First-principles data

InRhPtHf in F-43m; DFT-r2SCAN; enthalpy of formation: -0.9 eV per atom
GaCuPdMg in F-43m; DFT-PBEsol; enthalpy of formation: -0.4 eV per atom
Rh2Zr in Fd-3m; DFT-PBEsol; enthalpy of formation: -0.6 eV per atom
HfHgLaSb3 in P21/m; MACE-MPA-0 (machine-learned potential); enthalpy of formation: -0.6 eV per atom
Zn2BaO3 in Immm; DFT-HSE06; enthalpy of formation: -1.9 eV per atom
RuLaSr in Cmcm; DFT-HSE06; enthalpy of formation: 0.0 eV per atom
CdZn2Ge3As6 in C2; optPBE-vdW; enthalpy of formation: -0.1 eV per atom
AgSc2Mg in Fm-3m; DFT-HSE06; enthalpy of formation: -0.1 eV per atom
Hg3STe2 in Imm2; DFT-r2SCAN; enthalpy of formation: -0.2 eV per atom
In3LiSb2Te2 in P-4m2; SevenNet-0 (machine-learned potential); enthalpy of formation: -0.4 eV per atom
PbZnPAs in R3m; PET-OMAD-S (machine-learned potential); enthalpy of formation: 0.1 eV per atom
LiH2I in Pmmn; r2SCAN+D3(BJ); enthalpy of formation: -0.8 eV per atom
CdZr5 in Cmmm; SOGGA11; enthalpy of formation: 0.0 eV per atom
HgBe2S2Te in P3m1; DFT-PBEsol; enthalpy of formation: -0.5 eV per atom
Ga2STe2 in Cc; GAM; enthalpy of formation: -0.4 eV per atom
ZrSc2CuO in P4/mmm; MS2; enthalpy of formation: -1.2 eV per atom
ZnAg2SiTe4 in I-4; DFT-PBEsol; enthalpy of formation: -0.1 eV per atom
CGeSi in C2/m; DFT-HSE06 (remark: doubtful: it includes the strain energy of another functional's geometry); enthalpy of formation: 0.4 eV per atom
Cr4Te3Se5 in R3; DFT-HSE06 (remark: doubtful); enthalpy of formation: -0.5 eV per atom
In3ScBN5 in R3m; DFT-PBEsol; enthalpy of formation: -0.2 eV per atom
ScHf2N3 in P-3m1; AM05; enthalpy of formation: -1.9 eV per atom
ZnCu2GeSe2STe in P1; GAM; enthalpy of formation: -0.2 eV per atom
PbSnCa4Te6 in C2/m; optPBE-vdW; enthalpy of formation: -1.3 eV per atom
ZrNaS2 in R-3m; DFT-r2SCAN; enthalpy of formation: -1.8 eV per atom
Ga2InBN4 in Pm; MACE-MPA-0 (machine-learned potential); enthalpy of formation: -0.2 eV per atom
ScCdAsSe in R3m; DFT-HSE06 (remark: doubtful: it includes the strain energy of another functional's geometry); enthalpy of formation: -1.0 eV per atom
Ga2BiAsO8 in Cmmm; DFT-PBEsol; enthalpy of formation: -1.4 eV per atom
MgCaGe3 in Pmn21; DFT-PBEsol; enthalpy of formation: -0.2 eV per atom
InAuTi in F-43m; DFT-r2SCAN; enthalpy of formation: -0.4 eV per atom
ZnCa2O3 in Cmc21; rev-vdW-DF2 (remark: doubtful: it includes the strain energy of another functional's geometry); enthalpy of formation: -2.6 eV per atom
zinc aluminate spinel; MACE-MPA-0 (machine-learned potential); enthalpy of formation: -2.8 eV per atom; vs experiment: formation enthalpy = -2071 kJ/mol (298 K)
HgCdMgS3 in P-4m2; DFT-r2SCAN; enthalpy of formation: -0.9 eV per atom